Computed values

When Pt3NiGe2Si2 (space group Pm) (-4.5% biaxial strain in the (001) plane) is calculated with PW91, the density of states within about 0.2 eV of the Fermi level is 0.331 states/eV per atom.

When Nb6PdPt (space group P4/mmm) is calculated with WC, the density of states within about 0.2 eV of the Fermi level is 1.008 states/eV per atom.

When CN2VZr2 (space group P-3m1) is calculated with SCAN (remark: doubtful), the density of states within about 0.2 eV of the Fermi level is 0.434 states/eV per atom.

We ran GGA-PBEsol on AgC2ZnZr (space group I-4m2) and found that its density of states within about 0.2 eV of the Fermi level is 0.420 states/eV per atom.

When Mg2Pb (space group Fm-3m) (at 4 GPa) is calculated with GGA-PBE, the density of states within about 0.2 eV of the Fermi level is 0.080 states/eV per atom.

We ran r²SCAN on B2 AuY and found that its density of states within about 0.2 eV of the Fermi level is 0.524 states/eV per atom and its mean Fermi velocity is 6.925 10⁵ m/s.

When AuO2V (space group R-3m) is calculated with GGA-PBE (remark: doubtful), the density of states within about 0.2 eV of the Fermi level is 0.805 states/eV per atom and the mean Fermi velocity is 2.859 10⁵ m/s.

When ordered Cd0.6Zn0.4S (space group I4/mmm) is calculated with GGA-PBEsol (remark: doubtful), the density of states within about 0.2 eV of the Fermi level is 0.097 states/eV per atom.

We ran r2SCAN+rVV10 on CaF2-type nickel disilicide and found that its density of states within about 0.2 eV of the Fermi level is 0.271 states/eV per atom and its mean Fermi velocity is 6.706 10⁵ m/s.

When TaSi (space group Fm-3m) is calculated with r²SCAN, the density of states within about 0.2 eV of the Fermi level is 0.534 states/eV per atom and the mean Fermi velocity is 6.978 10⁵ m/s.

We ran GGA-PBEsol on Bi2DyFO4 (space group P4/mmm) (remark: doubtful) and found that its density of states within about 0.2 eV of the Fermi level is 1.838 states/eV per atom.

When PbCuH4 (space group P4/mmm) (on the lattice of PbCdH4) is calculated with GGA-PBEsol, the density of states within about 0.2 eV of the Fermi level is 0.310 states/eV per atom.

We ran TPSS on IrSi2V (space group Pmc21) (-1% biaxial strain in the (001) plane) and found that its density of states within about 0.2 eV of the Fermi level is 0.483 states/eV per atom.

We ran GGA-PBEsol on ordered Ba0.5Ca0.5O (space group R-3m) and found that its density of states within about 0.2 eV of the Fermi level is 0.360 states/eV per atom and its mean Fermi velocity is 1.736 10⁵ m/s.

We ran GGA-PBE on Co5PdNi (space group Cm) (+2% biaxial strain in the (001) plane) and found that its density of states within about 0.2 eV of the Fermi level is 1.171 states/eV per atom, its spin polarisation near the Fermi level is -74.00 %, its largest spin moment on one atom is 1.794 μB, its energy relative to the unstrained cell is 7.261 meV/atom and its mean in-plane stress, positive in tension is 4.710 GPa.

When Nb2CSi (space group R-3m) is calculated with DFT-LDA, the density of states within about 0.2 eV of the Fermi level is 0.636 states/eV per atom and the mean Fermi velocity is 4.436 10⁵ m/s.

We ran r²SCAN on ReSnTe4 (space group P3m1) and found that its density of states within about 0.2 eV of the Fermi level is 0.774 states/eV per atom.

When Cl2NbP2W (space group P-6m2) is calculated with rev-vdW-DF2, the density of states within about 0.2 eV of the Fermi level is 0.548 states/eV per atom.

We ran DFT-LDA on zirconium (Zr) (space group Ibam) and found that its density of states within about 0.2 eV of the Fermi level is 1.103 states/eV per atom.

We ran PW91 on Ir2TiZn (space group Fm-3m) (remark: doubtful) and found that its density of states within about 0.2 eV of the Fermi level is 0.107 states/eV per atom.

When Hf2Se3Te3Zr (space group P3m1) (+1% biaxial strain in the (0001) plane) is calculated with DFT-LDA, the density of states within about 0.2 eV of the Fermi level is 0.227 states/eV per atom.

We ran GGA-PBEsol on AuCu3Sn4 (space group C2/m) (-2.25% biaxial strain in the (001) plane) and found that its density of states within about 0.2 eV of the Fermi level is 0.310 states/eV per atom and its energy relative to the unstrained cell is 10.55 meV/atom.

We ran revTPSS on TiNbRu2 (space group P4/mmm) and found that its density of states within about 0.2 eV of the Fermi level is 0.828 states/eV per atom and its mean Fermi velocity is 3.571 10⁵ m/s.

When Ta2SiGe3 (space group Amm2) is calculated with GGA-PBEsol, the density of states within about 0.2 eV of the Fermi level is 0.286 states/eV per atom.